DFT results

formula  space group  method  bulk modulus [GPa]
Pt2CuAl  I4/mmm  PBEsol  221
orthorhombic CdSe4TeZn4  No. 44  PET-MAD-S 1.6 (machine-learned potential)  55
tetragonal RhTiZr2  No. 123  MACE-MPA-0 (machine-learned potential)  131
tetragonal CoGe2IrLu  No. 119  PET-OMat-S (machine-learned potential)  143
monoclinic Br2Cl3Fr2Na3  No. 8  PBEsol  18
Sr3S2Te  P-3m1  PET-OMAD-S+D3(BJ) (machine-learned potential)  50
NbWSe4  P2/m  rVV10  44
Ca2PbBr6  C2/m  HSE06+D3(BJ)  19
tetragonal Ag2AlY3  No. 123  SevenNet-l3i5 (machine-learned potential)  68
monoclinic CdHgSe3TeZn2  No. 8  Stillinger-Weber (force field)  60
BaBiBO4  C2/m  PBEsol  52
Hf2TaWC4  Cmmm  PBEsol  307
cubic AgCCo3  No. 221  MACE-MPA-0 (machine-learned potential)  183
monoclinic Hg6S3SnTe4  No. 8  PET-MAD-S 1.6 (machine-learned potential)  18
monoclinic Ag3Al5  No. 10  PBEsol  98
rhombohedral ordered Si1.5Ge1.5N4  No. 166  HISS+SOC  319